DFT results

Within DFT (r2SCAN), monoclinic AlBPSb [Pm, monoclinic] is found to have an avg. NN distance at the B site (4 neighbors) of 2.185 Å.